Simulation summary

Formula; Symmetry; Method; Remark; ΔH_mix relative to RbI (Fm3̄m) and RbH (Fm3̄m) [meV per atom]
Rb₄H₃I; Pm3̄m; r2SCAN; doubtful: the cell and its end members may not have kept one structure; 124.2
Rb₂HI; P4/mmm; RPA@r2SCAN; doubtful: the cell and its end members may not have kept one structure; 116.6